Calculated properties

Calculations on LiCu2Si (space group Fm-3m) (averaged over orientations, single crystal with fully diffuse surfaces) with r2SCAN + a Boltzmann size-effect model (remark: not checked against measurements; its bulk resistivity comes from a calculation that missed its lab check) yield a resistivity of a 5 nm wide square wire at 295 K of 23.1 μΩ cm, a resistivity of a 10 nm wide square wire at 295 K of 14.2 μΩ cm, a resistivity of a 20 nm wide square wire at 295 K of 9.70 μΩ cm and a resistivity of a 50 nm wide square wire at 295 K of 6.97 μΩ cm.
Calculations on the transition structure for Mo(HCOO)(OH)I2 formation by gas-phase addition of HCHO to MoO2I2 (singlet path, step 2 of 2) with ωB97X-D3(BJ) yield a distance between the H and C atoms whose bond is broken in the reaction of 1.47 angstrom, a bond order (Mayer) of the H–C bond broken on going from reactants to products of 0.48, a distance between the H and O atoms that become bonded in the reaction of 1.32 angstrom, a Mayer bond order of the new H–O bond made by the reaction of 0.44, a distance between the C and O atoms that become bonded in the reaction of 1.33 angstrom and a Mayer bond order of the new C–O bond made by the reaction of 1.05.
With r²SCAN, we obtain for F-decorated O vacancy near the interface of amorphous SiO2 on amorphous InGaZnO4 (interface model 2) (1.3 Å into the amorphous InGaZnO4 from interface 2) (remark: one site in one model; shallow levels aren't counted) an equilibrium charge state over the entire bandgap of amorphous InGaZnO4 of 1 e.
With HSE, we obtain for Sn on Ga's site in zinc-blende GaP (space group F-43m) a nearest-neighbour distance dNN of Sn (neighbour: P), charge +1 of 2.48 angstrom, a Sn displacement from the ideal lattice site, charge state +1 of 0.02 angstrom, a nearest-neighbour distance dNN of Sn (neighbour: P), charge 0 of 2.51 angstrom and a Sn displacement from the ideal lattice site, charge state 0 of 0.21 angstrom.